Simulation summary

Task: estimate the r2SCAN result for V_O with added N near the a-Al2O3/a-InGaZn4O7 interface (1.0 Å deep in a-InGaZn4O7, measured from interface 1) (remark: one site in one model; one charge is only metastable; the glass itself may hold the carrier; includes a wider rearrangement of the stack; the same calculation in HSE06 missed its lab check).
Answer: transition level above valence band of amorphous InGaZn4O7 (+4/+3) -0.46 eV

Q: What does HSE06 give for interstitial Cl near the interface of amorphous HfO2 on amorphous InGaZn4O7 (3.2 Å into the amorphous InGaZn4O7 from interface 2, bonded to 3 Hf + 1 In + 1 Zn at charge +3, bonded to 2 Zn at charge -1) (remark: one site in one model; a metastable level; the glass itself may hold the carrier; not converged with the cell's size; this method missed its lab check)?
A: The transition level above valence band of amorphous InGaZn4O7 (+1/0) is 1.54 eV, the transition level below conduction band of amorphous InGaZn4O7 (+1/0) is 0.93 eV, the transition level above valence band of amorphous HfO2 (+1/0) is 1.57 eV and the transition level below conduction band of amorphous HfO2 (+1/0) is 3.99 eV.